First-principles data

Formula & Symmetry & Case & Method & Result \\
\hline
MgS & F-43m & - & r²SCAN+rVV10 & Wulff-shape surface energy Σγ_hkl A_hkl/ΣA_hkl 0.77 J m-2; fractional area of the dominant set of symmetry-equivalent faces on the Wulff polyhedron 100 %; Wulff shape flatness 1; elongation of the Wulff shape 1; particle sphericity from the Wulff construction 0.91; formation energy of a 5 nm nanoparticle -1.497 eV per atom \\
GaPRu2 & P21 & - & r²SCAN+rVV10 & density 9.27 g cm⁻³; formation energy with respect to competing phases 48 meV atom⁻¹; E_coh 5.46 eV per atom \\
ordered Zr0.25Ti0.75O2 (110) surface & C2/c & - & the study of adsorption in HSE06 (starting from r²SCAN's structures) & E_ads of H2O (HSE06) -0.72 eV; E_ads of NH3 (HSE06) -0.97 eV; E_ads(H2O) − E_ads(NH3) (HSE06) 0.25 eV \\
Ag2S5 & C2 & - & r²SCAN+rVV10 & G 14 GPa; Young's modulus of elasticity 37 GPa \\
KRhSe2 & R-3m & - & HSE06 & average volume per atom 22.8 Å^3/atom \\
ErMgAg & P-62m & (20-21) surface & r²SCAN & surface energy per unit area 1.10 J m-2 \\
AlAs12Ga3In8 (-331) surface & P1 & - & r²SCAN & surface energy per unit area 0.62 J m-2 \\
B4Hf3Si & Pmmm & - & r²SCAN & average volume per atom 11.6 Å^3/atom \\